Calculated properties

Task: estimate the LAK result for NiPtAl2 [P4/mmm] (on the lattice of RuPtAl2).
Answer: calculated band-gap energy 0.00 eV